Computed values

Q: What does rev-vdW-DF2 give for ordered WSSe₀.₅Te₀.₅ in P3m1, #156 (-3% biaxial strain in the (0001) plane, other dimensions held)?
A: The calculated band gap is 0.73 eV.

When LuI3 (R-3) is measured, the band gap is 4.2 eV.
Q: What does HSE06+D3 give for LuI₃ in P6₃/m, #176?
A: The calculated band gap is 3.34 eV.

Q: What does rev-vdW-DF2 give for BSe in Fmm2, #42?
A: The calculated band gap is 1.78 eV.

Task: estimate the HSE06 result for InCuTiCl₆ in P312, #149.
Answer: calculated band gap 1.40 eV

Q: What does rev-vdW-DF2 give for TiSnPtS₆ in R3, #146 (-1% biaxial strain in the (0001) plane)?
A: The calculated band gap is 0.67 eV.

Task: estimate the PBEsol result for Ba₃In₂Bi₄ in C2/m, #12 (+0.5% uniaxial strain along [001]).
Answer: calculated band gap 0.00 eV

Task: estimate the vdW-DF-C09 result for C₄₆H₅₄Si₂ in P1̄, #2 (remark: doubtful: the cell isn't fully relaxed).
Answer: calculated band gap 1.09 eV

Task: estimate the LDA result for AgSnBi in F4̄3m, #216.
Answer: calculated band gap 0.00 eV

Task: estimate the vdW-DF3-opt2 result for Pd₈Si₂Bi in C2/m, #12.
Answer: calculated band gap 0.00 eV

Task: estimate the HSEsol result for BiVCl₆ in R3̄, #148 (+1% uniaxial strain along [0001]).
Answer: calculated band gap 2.40 eV

Task: estimate the r2SCAN result for CaO₂ in Fm3̄m, #225 (remark: doubtful: a missing or small moment may come from starting with too little spin, or none).
Answer: calculated band gap 0.00 eV

Task: estimate the HSE06 result for SrCuInS₃ in Cmcm, #63 (-1.5% uniaxial strain along [001]).
Answer: calculated band gap 1.60 eV